WC predicts that Ba2RhNbO6 [Fm-3m] has an average volume per atom of 13 Å³/atom. PET-OMat-S (machine-learned potential) gives PbCd3TeSSe2 [Cm] a ΔEf of -0.5 eV atom⁻¹.